Formula  Space group  System  Functional  Remark  Result
Ga4Se3S  Pmn21  neutral point defect V_S, calculated in a cell of 32 atoms  r2SCAN+D3(BJ)  -  avg. 1NN radial relaxation around the defect (+ outward, − inward) -0.119 angstrom; largest displacement of a host atom 0.364 angstrom
Hf2Pd2Cu2InGa  P-4m2  neutral N interstitial, 32-atom cell, from the pure elements  HSE06  doubtful: it includes the strain energy of another functional's geometry  formation energy E_f 0.24 eV
Si5GeSn4  I-4m2  point defect Al_Si (site 3 of 3), 1/15 substitution  PBEsol  -  substitutional energy 0.21 eV
SrMn2F6  P-31m  neutral Li interstitial, 27-atom cell  TM  doubtful: the moment doesn't fit the electron count, so bands are partly filled on this k-mesh  calculated largest spacing between adjacent energy levels near the Fermi level 1.668 eV; calculated energy gap between occupied and unoccupied states 0.000 eV
Co3Fe2  -  film, in (0001) orientation,, t_film ≈ 8 Å, surface ∥ parent {111}_cubic, outermost Co → Pd  N12  -  density of states within about 0.2 eV of the Fermi energy 0.852 states/eV per atom; spin polarization ratio near the Fermi energy -79.91 %; maximum spin magnetic moment on a single atom 2.769 μB
RuPdGa2  P4/mmm  (110) surface, 6.5 Å film  HSE06  doubtful: it includes the strain energy of another functional's geometry  specific surface energy 1.54 J/m^2
In6NP5  P3m1  neutral point defect N_In (site 1 of 6), calculated in a cell of 36 atoms  r²SCAN  -  calculated energy gap between occupied and unoccupied states 0.000 eV
TaVMnOs  I4/mmm  -  PBEsol  -  enthalpy of formation -0.25 eV/atom
Sn3AlZr5  P63/mcm  neutral point defect V_Sn, 36-atom cell, chemical potentials of the pure elements  HSE06  doubtful: it includes the strain energy of another functional's geometry  formation energy E_f 4.28 eV
WTaN  P4/nmm  -  r²SCAN  -  density of states within about 0.4 eV of the Fermi energy 0.246 states/eV per atom
cadmium metagermanate(001) slab  C2/c  7.9 Å slab  LDA  -  CBM depth below vacuum 5.89 eV
Sc3GeN  Cmcm  point defect Bi_Sc (14-fold site), 1/18 substitution  r2SCAN+SOC  doubtful: it includes the strain energy of another functional's geometry  substitutional energy 3.51 eV
Sn3Rh6SrAs  P-6m2  neutral point defect V_Rh (11-fold site), 33-atom cell, chemical potentials of the pure elements  r²SCAN  -  formation energy E_f 1.40 eV
Na4TlI5  Immm  Pb substituting for Na (site 1 of 2), 1 in 12  TASK  -  cell spin magnetic moment 1 μB; maximum spin magnetic moment on a single atom 0.230 μB
In6YLa5(001) slab  Immm  8.2 Å slab  PET-OMat-S (machine-learned potential)  -  specific surface energy 0.71 J/m^2
Rh9Sc2La  C2/m  point defect Ni_Rh (12-fold site), 1/27 substitution  PBEsol  -  density of states within about 0.4 eV of the Fermi energy 1.012 states/eV per atom
CrTaN  P31m  -  HISS  -  calculated Eg 0.00 eV
scheelite calcium tungstate(101) slab  -  14.2 Å slab  vdW-DF-C09  -  CBM depth below vacuum 1.69 eV
BiCuSF2(100) slab  Cmcm  7.7 Å slab  HSE06  -  calculated direct band gap 3.438 eV
InPd3Hf2  P-3m1  -  r2SCAN+rVV10  -  volume per atom 17.7 Å³/atom
AlInSb2  R3m  neutral point defect V_Sb (next to 1 Al and 3 In), 32-atom cell, chemical potentials of the pure elements  vdW-DF2  doubtful: it includes the strain energy of another functional's geometry  formation energy E_f 0.81 eV
Al3In3P4As2  P3m1  neutral point defect V_P (site 3 of 4), 36-atom cell, chemical potentials of the pure elements  HSE06  doubtful: it includes the strain energy of another functional's geometry  formation energy E_f 4.07 eV
Pd3Co2Si10  Immm  -  PBEsol  -  volume per atom 14.3 Å³/atom
In3GaTe2Se2  Pm  sheet, 1 layer  rVV10  doubtful  ionization potential 5.76 eV